DFT results

orthorhombic CoFeMn₂Ni₈ (Fmmm, No. 69); PBEsol (remark: not the ground state); alloy formation enthalpy from the Pmmm parent compounds MnCoNi₄ and MnFeNi₄ -5.170 meV/atom; Poisson's ratio (Voigt–Reuss–Hill average) 0.270; longitudinal acoustic velocity (polycrystalline average) 5.999 km s⁻¹; transverse acoustic velocity vT in polycrystalline form 3.367 km s⁻¹; elastic Debye temperature θD 508.7 K